Computed values

Within PBEsol, YMn₂Si₂ [#139] is found to have a theoretical band gap E_g of 0.0 eV.

PbSi5N8 [I-4] was studied in PBE0@PBE, where its theoretical band gap E_g equals 4.0 eV.

Within PBE0, cubic potassium tantalate (+2.4% equibiaxial strain in (111)) is found to have a theoretical band gap E_g of 4.0 eV. Experiment gives unstrained KTaO3 (Pm-3m) a band gap of 3.4 eV.

beta-quartz silica was studied in HSE06@PBE, where its theoretical band gap E_g equals 7.4 eV. Measurements on SiO2 (phase not stated) find a band gap of 9.0 eV (300 K).